1. ScRh4Zn3 (R-3m): r²SCAN unscreened Drude plasma energy 5.38 eV, lowest of the three principal unscreened plasma energies 5.22 eV, solar absorptivity of the opaque material 41 %, visible light transmission (VLT) through a 10 nm film 29 %, width of the photon-energy range with hyperbolic dispersion 0.00 eV, interband ε2 averaged over 800–2500 nm 24
2. LaMg3Zn (P2_1/m): r²SCAN unscreened Drude plasma energy 3.10 eV, lowest of the three principal unscreened plasma energies 2.53 eV, energy of the lowest-lying plasmon 11.09 eV, −ε1/ε2 at 633 nm 0.60, solar absorptivity of the opaque material 31 %, visible light transmission (VLT) through a 10 nm film 24 %
3. Ag6GaSb (P4/mmm): r²SCAN unscreened Drude plasma energy 6.42 eV, lowest of the three principal unscreened plasma energies 5.54 eV, −ε1/ε2 at 633 nm 0.96, solar absorptivity of the opaque material 25 %, visible light transmission (VLT) through a 10 nm film 32 %, width of the photon-energy range with hyperbolic dispersion 0.00 eV
4. ScTaTi2 (P4/mmm): r²SCAN unscreened Drude plasma energy 2.95 eV, energy of the lowest-lying plasmon 13.08 eV, solar absorptivity of the opaque material 44 %, visible light transmission (VLT) through a 10 nm film 26 %, width of the photon-energy range with hyperbolic dispersion 0.00 eV, interband ε2 averaged over 800–2500 nm 42
5. AlGaZn4 (F-43m): r²SCAN unscreened Drude plasma energy 9.61 eV, energy of the lowest-lying plasmon 13.14 eV, −ε1/ε2 at 633 nm 3.3, solar absorptivity of the opaque material 8 %, visible light transmission (VLT) through a 10 nm film 11 %, interband ε2 averaged over 800–2500 nm 115
6. Cu4Rh2Sr (I4/mmm): r²SCAN unscreened Drude plasma energy 4.29 eV, lowest of the three principal unscreened plasma energies 4.11 eV, −ε1/ε2 at 633 nm 0.23, solar absorptivity of the opaque material 40 %, visible light transmission (VLT) through a 10 nm film 26 %, width of the photon-energy range with hyperbolic dispersion 0.00 eV
7. CaMgPt (Pnma): r²SCAN unscreened Drude plasma energy 4.33 eV, lowest of the three principal unscreened plasma energies 4.17 eV, energy of the lowest-lying plasmon 9.04 eV, −ε1/ε2 at 633 nm 0.40, solar absorptivity of the opaque material 38 %, visible light transmission (VLT) through a 10 nm film 30 %
8. CuRh3Sr2Zn4 (P-4m2): r²SCAN unscreened Drude plasma energy 3.83 eV, lowest of the three principal unscreened plasma energies 3.45 eV, energy of the lowest-lying plasmon 11.32 eV, −ε1/ε2 at 633 nm 0.32, solar absorptivity of the opaque material 38 %, visible light transmission (VLT) through a 10 nm film 29 %
9. RuSc3 (Cmcm): r²SCAN unscreened Drude plasma energy 2.39 eV, lowest of the three principal unscreened plasma energies 1.86 eV, energy of the lowest-lying plasmon 12.79 eV, −ε1/ε2 at 633 nm 0.06, solar absorptivity of the opaque material 44 %, visible light transmission (VLT) through a 10 nm film 25 %
10. Ag2Al3HfIrZr2 (Amm2): r²SCAN unscreened Drude plasma energy 2.88 eV, lowest of the three principal unscreened plasma energies 2.54 eV, energy of the lowest-lying plasmon 15.20 eV, solar absorptivity of the opaque material 47 %, visible light transmission (VLT) through a 10 nm film 29 %, width of the photon-energy range with hyperbolic dispersion 0.00 eV
11. Al2Rh4YZn (P4/mmm): r²SCAN unscreened Drude plasma energy 3.82 eV, energy of the lowest-lying plasmon 16.50 eV, solar absorptivity of the opaque material 47 %, visible light transmission (VLT) through a 10 nm film 24 %, width of the photon-energy range with hyperbolic dispersion 0.00 eV, interband ε2 averaged over 800–2500 nm 26
12. Zr6TiBi2 (P-62m): r²SCAN unscreened Drude plasma energy 1.40 eV, lowest of the three principal unscreened plasma energies 1.32 eV, energy of the lowest-lying plasmon 16.25 eV, −ε1/ε2 at 633 nm 0.08, solar absorptivity of the opaque material 44 %, visible light transmission (VLT) through a 10 nm film 25 %
13. InHf5S8 (C2/m): r²SCAN unscreened Drude plasma energy 2.30 eV, lowest of the three principal unscreened plasma energies 1.34 eV, energy of the lowest-lying plasmon 20.07 eV, solar absorptivity of the opaque material 61 %, visible light transmission (VLT) through a 10 nm film 65 %, width of the photon-energy range with hyperbolic dispersion 0.00 eV
14. Al6Au2Pd (Immm): r²SCAN unscreened Drude plasma energy 7.73 eV, lowest of the three principal unscreened plasma energies 7.64 eV, energy of the lowest-lying plasmon 2.46 eV, transparency bandwidth above the plasmon resonance 0.00 eV, −ε1/ε2 at 633 nm 4.5, solar absorptivity of the opaque material 23 %
15. CoRh2Ta (P4/mmm): r²SCAN unscreened Drude plasma energy 4.64 eV, lowest of the three principal unscreened plasma energies 4.47 eV, energy of the lowest-lying plasmon 10.75 eV, solar absorptivity of the opaque material 42 %, visible light transmission (VLT) through a 10 nm film 10 %, width of the photon-energy range with hyperbolic dispersion 0.00 eV
16. PtSbTe4 (P2/m): r²SCAN+rVV10 unscreened Drude plasma energy 3.76 eV, lowest of the three principal unscreened plasma energies 3.25 eV, energy of the lowest-lying plasmon 17.63 eV, −ε1/ε2 at 633 nm 0.09, solar absorptivity of the opaque material 37 %, visible light transmission (VLT) through a 10 nm film 15 %